Within LAK on r2SCAN geometries, an In atom (bonded to 6 O; 3.85 Å from the defect) at interstitial H (charge -1; as a hydroxyl; nearest metals In at 2.6 Å, In at 2.6 Å, In at 2.6 Å, In at 2.7 Å and In at 3.4 Å) in a-InGaZnO (In:Ga:Zn = 10:1:1) (remark: such values missed their lab check, which had only other elements; a learned potential made the glass; it may ionize in a larger cell; metals trap two of the electrons, and in HSE06 such forms are almost never as stable as charge +1) is found to have a quadrupole coupling constant C_Q of ¹¹⁵In of 140 MHz.
tetragonal (P42/nmc) Hf0.5Zr0.5O2 with Al on 6.25% of the cation sites and W on 3.12% of the cation sites (stress-free, one quasi-random Zr15Hf14Al2WO64 cell) was studied in PBEsol (remark: not checked against measurements; the tetragonal cell is distorted, and is tetragonal only on average), where its shortest lattice parameter of the pseudocubic cell equals 5.045 Å, its second-longest pseudocubic lattice parameter equals 5.047 Å and its largest pseudocubic lattice parameter equals 5.219 Å.
Within scalar-relativistic Hartree-Fock, an isolated pair of neutral Cr and Sr atoms (lowest electronic state found, head-on collision, by centre-of-mass energy) (remark: not checked against measurements) is found to have a minimum interatomic separation R_min in a collision at 1000 eV of 0.576 Å and a minimum interatomic separation R_min in a collision at 3000 eV of 0.3961 Å.
An O atom (bonded to 3 Ga; 1.87 Å from the defect) at an O vacancy holding one H (charge -1; as H on metal; the missing O was bonded to 3 Ga; nearest metals Ga at 1.6 Å, In at 1.8 Å, Ga at 2.1 Å, Ga at 3.1 Å and Ga at 3.4 Å) in amorphous In-Ga-O with In:Ga = 1:5 was studied in r²SCAN (remark: such values missed their lab check; a learned potential made the glass; metals trap two of the electrons, and in HSE06 such forms are almost never as stable as charge +1), where its ¹⁷O C_Q equals 5.60 MHz and its EFG tensor asymmetry equals 0.79.